DFT results

formula & symmetry & theory & incompressibility [GPa] \\
\hline
W2Mo4AlGa & Pmmm & PET-OMAD-S (machine-learned potential) & 238 \\
ZrHfO & P3m1, no. 156 & MACE-MPA-0 (machine-learned potential) & 178 \\
PtTa$_5$ & Cmmm, no. 65 & DFT (PBEsol) & 229 \\
Ba$_4$Si$_2$Te$_5$S$_3$ & P1, no. 1 & PET-OMat-S (machine-learned potential) & 22 \\
Sr$_2$BaTeS$_2$ & Cc, no. 9 & hybrid DFT (HSE06) & 41 \\
Ag5Al4 & I4/mmm & EAM (force field) & 104 \\
SrCaIr2In8 & Pmm2 & PET-MAD-S 1.6 (machine-learned potential) & 67 \\
Cd2Al3InO8 & R-3m & DFT (r2SCAN) & 176 \\
Ca2IrGaO6 & C2/m & MACE-MPA-0 (machine-learned potential) & 148 \\
Ga$_3$InSr$_2$O$_8$ & R-3m, no. 166 & DFT (r2SCAN) & 145 \\
In5Ga3Se8 & Pm & HSE06+D3(BJ) & 34 \\
TiHf$_2$Si$_2$ & P4/mbm, no. 127 & DFT (PBEsol) & 154 \\
GaAl$_5$PAs$_2$Sb$_3$ & Cm, no. 8 & MACE-MPA-0 (machine-learned potential) & 62 \\
Al$_2$Ag$_2$STe$_3$ & C2, no. 5 & MACE-MPA-0 (machine-learned potential) & 41 \\
Ga5AlP4As2 & Pm & PET-OMAD-S (machine-learned potential) & 73 \\
Al$_2$CaTe$_4$ & I422, no. 97 & PET-MAD-S 1.6 (machine-learned potential) & 29 \\
Sb$_2$H$_8$IBr & P4mm, no. 99 & r2SCAN+D3(BJ) & 18 \\
Cu$_7$Pd$_5$ & C2/m, no. 12 & EAM (force field) & 140 \\
KCsTe & P4/nmm, no. 129 & DFT (r2SCAN) & 13 \\
NiPdPt$_2$Fe$_2$ & Cm, no. 8 & DFT (PBEsol) & 222 \\
AuY$_6$Se$_5$ & C2/m, no. 12 & PET-MAD-S 1.6 (machine-learned potential) & 61 \\
Al$_2$Re$_3$Mn & Amm2, no. 38 & MACE-MPA-0 (machine-learned potential) & 225 \\
Cu2InSb & Pmc21 & DFT (PBEsol) & 86 \\
Ga$_2$Y$_3$Ge$_2$ & C2/m, no. 12 & PET-OMat-S (machine-learned potential) & 72 \\